| crystal | theory | remark | result |
|---|---|---|---|
| AlN/GaN heterostructure at +0% strain (TaC gate, 13 ML barrier, In in layer 5 of the channel) | LDA | planes in order from the GaN | areal carrier density 26.7 10¹²/cm²; avg. barrier height 2.11 eV; lowest buckling distance among the nitride planes 0.54 Å; depth of the confined electron gas 9.36 Å; intersubband spacing 0.837 eV |
| AlN/GaN heterostructure at −2.4% strain (TiN gate, 13 ML barrier, In in layer 3 of the channel) | PBE | planes in order from the GaN | areal carrier density 28.9 10¹²/cm²; avg. barrier height 1.91 eV; lowest buckling distance among the nitride planes 0.61 Å; depth of the confined electron gas 5.93 Å; intersubband spacing 1.19 eV |
| TiC on 14 monolayers of aluminum nitride on GaN at a strain of +0.5% with indium in channel monolayer 4 | PBE | planes in order from the GaN | areal carrier density 21.8 10¹²/cm²; avg. barrier height 2.12 eV; lowest buckling distance among the nitride planes 0.57 Å; depth of the confined electron gas 7.84 Å; intersubband spacing 0.961 eV |
| (AlN)_3(GaN)_1(AlN)_2(GaN)_1(AlN)_1 stack between GaN and Ti (ε = −2.4%, In in channel layer 4) | PBE | planes in order from the GaN | areal carrier density 13.6 10¹²/cm²; avg. barrier height 1.46 eV; depth of the confined electron gas 8.22 Å; intersubband spacing 1.18 eV |
| Hf on nitride planes Al·Al·Al·Al·Al·Al·Al·Al on GaN at −2.4% strain, In in channel plane 2 | LDA | planes in order from the GaN | areal carrier density 28.6 10¹²/cm²; avg. barrier height 1.76 eV; lowest buckling distance among the nitride planes 0.58 Å; depth of the confined electron gas 3.44 Å; intersubband spacing 1.12 eV |
| HfN on nitride planes Al·Al·Al·Al·Al·Al·Al·Al·Al·Al·Ga·Ga on GaN at −2% strain, In in channel plane 2 | PBE | planes in order from the GaN | areal carrier density 34.4 10¹²/cm²; lowest buckling distance among the nitride planes 0.60 Å; depth of the confined electron gas 3.72 Å; intersubband spacing 1.05 eV |
| NbC on nitride planes Al·Al·Al·Al·Al·Al·Al·Al·Al·Al on GaN at −2.4% strain, In in channel plane 3 | LDA | planes in order from the GaN | areal carrier density 15.2 10¹²/cm²; avg. barrier height 2.31 eV; lowest buckling distance among the nitride planes 0.59 Å; depth of the confined electron gas 5.65 Å; intersubband spacing 1.20 eV |
| MoN on nitride planes Al·Al·Al·Al·Al·Al·Al·Ga·Ga·Ga on GaN at −2.4% strain, In in channel plane 4 | PBE | planes in order from the GaN | areal carrier density 20.0 10¹²/cm²; avg. barrier height 1.62 eV; lowest buckling distance among the nitride planes 0.61 Å; depth of the confined electron gas 8.19 Å; intersubband spacing 1.19 eV |